Task: estimate the r2SCAN result for Zr2SeS2 (C2/m).
Answer: width of the hyperbolic range of photon energy 0.00 eV, chroma C* 16, lightness L* 58, redness a* 15, yellowness b* 7 and least plasma energy over polarisations 3.03 eV

Q: What does r2SCAN give for Rh2Si (Pnma)?
A: The width of the hyperbolic range of photon energy is 0.00 eV, the chroma C* is 5, the lightness L* is 80, the redness a* is 0.00, the yellowness b* is 5 and the share of sunlight that a flat surface absorbs is 39 %.

Q: What does r2SCAN give for OsScP (Pnma)?
A: The width of the hyperbolic range of photon energy is 0.00 eV, the chroma C* is 2, the lightness L* is 74, the redness a* is 0.00, the yellowness b* is 2 and the least plasma energy over polarisations is 1.74 eV.

Q: What does r2SCAN give for BaPt2 (Fd-3m)?
A: The width of the hyperbolic range of photon energy is 0.00 eV, the chroma C* is 19, the lightness L* is 82, the redness a* is -10, the yellowness b* is 16 and the least plasma energy over polarisations is 3.37 eV.

Q: What does r2SCAN give for Sn4CaLi (P4/mmm)?
A: The width of the hyperbolic range of photon energy is 0.00 eV, the chroma C* is 1, the lightness L* is 92, the redness a* is 0.00, the yellowness b* is 1 and the least plasma energy over polarisations is 5.46 eV.

Q: What does r2SCAN give for Sn2CuLi2 (I41/amd)?
A: The width of the hyperbolic range of photon energy is 0.00 eV, the chroma C* is 14, the lightness L* is 65, the redness a* is 0.00, the yellowness b* is -14 and the least plasma energy over polarisations is 4.66 eV.

Q: What does r2SCAN give for Ti2PTe2 (R-3m)?
A: The width of the hyperbolic range of photon energy is 0.00 eV, the chroma C* is 5, the lightness L* is 73, the redness a* is 2, the yellowness b* is -4 and the least plasma energy over polarisations is 1.20 eV.

Task: estimate the r2SCAN result for CsCl-type tin antimonide.
Answer: width of the hyperbolic range of photon energy 0.00 eV, chroma C* 5, lightness L* 91, redness a* 1, yellowness b* -5 and least plasma energy over polarisations 10.38 eV

Task: estimate the r2SCAN result for AuMg2Li (P63/mmc).
Answer: width of the hyperbolic range of photon energy 0.00 eV, chroma C* 2, lightness L* 83, redness a* -2, yellowness b* -1 and least plasma energy over polarisations 6.09 eV

Q: What does r2SCAN give for RbAu (rubidium auride) (P63/mmc)?
A: The width of the hyperbolic range of photon energy is 0.76 eV, the chroma C* is 11, the lightness L* is 65, the redness a* is -3, the yellowness b* is 11 and the least plasma energy over polarisations is 1.77 eV.

Task: estimate the r2SCAN result for AlPtY (Pnma).
Answer: width of the hyperbolic range of photon energy 0.00 eV, chroma C* 3, lightness L* 76, redness a* 3, yellowness b* 1 and least plasma energy over polarisations 2.86 eV

Task: estimate the r2SCAN result for Cd4Pd5Si (P4/mmm).
Answer: width of the hyperbolic range of photon energy 0.00 eV, chroma C* 13, lightness L* 81, redness a* 3, yellowness b* 13 and least plasma energy over polarisations 5.81 eV

Q: What does r2SCAN give for RhSb2 (rhodium diantimonide) (Pa-3)?
A: The width of the hyperbolic range of photon energy is 0.00 eV, the least plasma energy over polarisations is 3.32 eV, the contrast of the reflectance between polarisations at 633 nm is 0 points and the mean ε2 of the transitions between bands from 800 to 2500 nm is 31.4.

Q: What does r2SCAN give for Pd7Ti (Fm-3m)?
A: The width of the hyperbolic range of photon energy is 0.00 eV, the chroma C* is 4, the lightness L* is 82, the redness a* is 4, the yellowness b* is 0.00 and the least plasma energy over polarisations is 4.37 eV.

Task: estimate the r2SCAN result for Ti2AlSi3 (Amm2).
Answer: width of the hyperbolic range of photon energy 0.00 eV, chroma C* 1, lightness L* 76, redness a* 1, yellowness b* -1 and least plasma energy over polarisations 2.65 eV

Task: estimate the r2SCAN result for RhCaNa2Si (P4/nmm).
Answer: width of the hyperbolic range of photon energy 0.00 eV, chroma C* 9, lightness L* 79, redness a* -2, yellowness b* 9 and least plasma energy over polarisations 2.96 eV